Computed values

| Crystal | Space group | System | Method | M_tot(with vacancy) − M_tot(pristine) [μ_B] |
|---|---|---|---|---|
| K4Fe2O5 | P21/c, monoclinic | neutral missing oxygen atom | r²SCAN+U | 0.00 |
| ordered HgTe0.25Se0.75 | Pmn21, orthorhombic | neutral missing mercury atom | r²SCAN+rVV10 | 0.00 |
| CaAl2Si6O16 | P1, triclinic | neutral missing oxygen atom | r²SCAN | 0.00 |
| Y2ZnSe | Cmcm, orthorhombic | neutral missing selenium atom | r²SCAN | 0.00 |